Computed values

* freestanding (111)-oriented ZrO<sub>2</sub> thin film 5 cation layers thick, cut from the ferroelectric orthorhombic Pca2_1 phase, c as the polar axis, H⁺ adsorbed on the negative surface and O exchanged for N on the positive surface, 1 of each per cell of area 46 Å²: LDA on r2SCAN+rVV10 geometries (remark: not checked against measurements) surface energy (mean of both faces, relative to the crystal and free NH3 and H2O at 0 K) 1.6 J/m², energy relative to the bulk monoclinic (P21/c) phase and free NH3 and H2O at 0 K 500.4 meV per cation, energy of the crystal that it was cut from relative to the bulk monoclinic (P21/c) phase 40.1 meV per cation, energy change from the bare film (per pair of charges put on the faces, taking up NH3 and giving off H2O, negative if favorable) 0.444 eV
* a free-standing (111) film of 2 cation layers cut from monoclinic (P21/c) HfO2, with 4 × (O replaced by 2 F) on each face per 49 Å² cell: LDA on r2SCAN+rVV10 geometries (remark: not checked against measurements; it may have no barrier to the lower form; only metastable) surface energy (mean of both faces, relative to the crystal and free HF and H2O at 0 K) -0.8 J/m², energy relative to the bulk monoclinic (P21/c) phase and free HF and H2O at 0 K -587.6 meV per cation, energy change from the bare film (per O replaced by 2 F, taking up HF and giving off H2O, negative if favorable) -1.812 eV, magnitude of the difference between its faces' vacuum levels 0.00 eV
* freestanding (112)-oriented tetragonal Hf<sub>0.5</sub>Zr<sub>0.5</sub>O<sub>2</sub> (P42/nmc) thin film with a thickness of 8 cation layers, indices defined for lattice constants 3.6, 3.6, 5.2 Å, hafnium and zirconium occupying alternate planes, double-sided adsorption with 4 H<sub>2</sub>O per side in a 37 Å² cell: r2SCAN on r2SCAN+rVV10 geometries (remark: the same calculation in r2SCAN+rVV10 missed its lab check; it may have no barrier to the lower form; only metastable) surface energy (mean of both faces, relative to the crystal and free H2O at 0 K) -0.6 J/m²
* self-supporting (001)-cut sheet of tetragonal anatase (I41/amd) TiO<sub>2</sub> made up of 5 layers of cations, no adsorbates: LDA on r2SCAN+rVV10 geometries (remark: not checked against measurements) surface energy (mean of both faces) 1.3 J/m², magnitude of the difference between its faces' vacuum levels 0.00 eV